Within DFT-HSE06, BaSrCa2Bi2S (space group No. 42) is found to have an energy of mixing from Sr2Ca2Bi2S and Ba2Ca2Bi2S in the I4/mmm structure of 1.714 meV/atom.
A neutral O self-interstitial (O(i)) in ScBiRu2O6 (space group No. 146) (30-atom supercell) was studied in DFT-r2SCAN, where its largest shift of a host atom equals 1.061 Å.
Ta7VC8 (space group No. 2) was studied in DFT-PBEsol, where its density of states within about 0.4 eV of the Fermi level equals 0.350 states/eV per atom.
Within PBEsol+DMFT, the Zr2CoNi (100) surface (space group No. 11) (t_film = 9.8 Å) is found to have a largest lasting moment of a d shell in the paramagnet of 0.111 μB, a largest instantaneous moment of a d shell of 1.432 μB and a mass enhancement of the quasiparticles of 1.097.
Within r2SCAN+D3(BJ)-ATM+SOC, the (10-10) surface of Sc6IrAs2 (space group P-62m) (19.0 Å film) is found to have a work function of 3.07 eV.
O substituting for F in Sr2CN2F2 (space group P-3m1) (1 in 8) was studied in HLE17, where its net spin moment of the cell equals 1.017 μB and its largest spin moment on one atom equals 0.224 μB.
Within MACE-MPA-0 (machine-learned potential), La3In2 (space group No. 71) is found to have an energy of formation of -0.42 eV per atom.
Within DFT-HSE06, the La4PdNi (101) surface (space group No. 124) (t_film = 7.1 Å) is found to have a calculated band gap of 0.00 eV.
Sc4SbAs3O12 (space group R3m) was studied in DFT-r2SCAN, where its hole mass (harmonic mean over directions) equals 1.840 m_e and its energy of mixing from ScAsO3 and ScSbO3 in the R3m structure equals 2.481 meV/atom.
A neutral missing F atom (V(F)) in RaCdSbF (space group No. 129) (32-atom supercell) was studied in TASK (remark: doubtful: the moment doesn't fit the electron count, so bands are partly filled on this k-mesh), where its calculated widest gap near the Fermi level equals 0.415 eV and its calculated gap between filled and empty levels equals 0.000 eV.
Within DFT-PBEsol, MgIrAgIn (space group No. 216) is found to have a density of states within about 0.2 eV of the Fermi level of 0.398 states/eV per atom, a mean Fermi velocity of 7.946 10⁵ m/s, a shear modulus (Hill average) of 32.00 GPa, a Young's modulus (Hill average) of 88.76 GPa, an elastic constant C11 of 139.6 GPa and an elastic constant C12 of 126.3 GPa.
Within HISS+SOC, the CaMgAu2 (110) surface (space group No. 123) (t_film = 9.7 Å) (remark: doubtful: it includes the strain energy of another functional's geometry) is found to have a surface energy of 0.68 J/m².
Within DFT-PBEsol, the Cr2Fe5 (001) surface (space group No. 139) (t_film = 9.6 Å) is found to have a surface energy of 3.95 J/m².
Within DFT-r2SCAN, the (001) surface of Ir2Co5 (space group C2/m) (5.6 Å film) is found to have a surface energy of 2.44 J/m².
Sr2Ir2CuSi3 (space group No. 38) was studied in PET-OMat-S (machine-learned potential), where its bulk modulus equals 99 GPa.
Ge-site Si (Si(Ge)) in PdGeSe3 (space group No. 12) (1/6 substitution) was studied in PBEsol0, where its calculated widest gap near the Fermi level equals 2.263 eV and its calculated gap between filled and empty levels equals 2.263 eV.
Within DFT (LDA), Hf3Rh3Ni2B (space group P-62m) is found to have a density of states within about 0.4 eV of the Fermi level of 0.456 states/eV per atom.
The (11-20) surface of BaNiCu2 (space group R3m) (10.4 Å film) was studied in DFT-r2SCAN, where its density of states within about 0.2 eV of the Fermi level equals 0.536 states/eV per atom.
Hf3Ru4Fe (space group P4/mmm) was studied in DFT-PBEsol, where its density of states within about 0.4 eV of the Fermi level equals 0.460 states/eV per atom, its spin polarisation near the Fermi level equals 4.43 % and its largest spin moment on one atom equals 3.168 μB.
The (11-20) surface of NaCrSe2 (space group R3m) (5.6 Å film) was studied in r2SCAN+rVV10, where its largest spin moment on one atom equals 3.246 μB.
Within r2SCAN+D3(BJ), Se-site Sb (Sb(Se)) (site 1 of 4) in In7GaSe4S4 (space group No. 1) (1/8 substitution) is found to have a lattice constant a of 3.875 Å, a lattice constant b of 6.864 Å, a lattice constant c of 17.21 Å, a mean distance from the doped site to its 3 nearest neighbours of 2.802 Å and a change in volume per atom of 1.139 %.
the CdSb2 (0001) surface (space group No. 164) (t_film = 16.4 Å) was studied in DFT-HSE06, where its density of states within about 0.2 eV of the Fermi level equals 0.465 states/eV per atom.
Within DFT (LDA), Y2ScZn (space group No. 99) is found to have a density of states within about 0.4 eV of the Fermi level of 1.313 states/eV per atom.
An isolated sheet of Ta2CSb2 (space group No. 166) (3 layers thick) was studied in HSE06+D3(BJ) (remark: doubtful), where its work function equals 4.44 eV.